DFT results

AuNCO in Cmcm
functional: HSE06+D3(BJ)
remark: doubtful
hole mass (harmonic mean over directions): 0.666 m_e

LaPt2Zn3 intermetallic in P6/mmm, hexagonal
functional: PBEsol
calculated band gap: 0.00 eV

ZrHf2S3Se3 in P3m1
functional: rVV10
lowest optical phonon at the zone centre (negative if imaginary): 19.29 cm⁻¹

Al1 B1 Ba1 O6 Sn1 in R3, rhombohedral
functional: DD-RSH-CAM
calculated band gap: 7.05 eV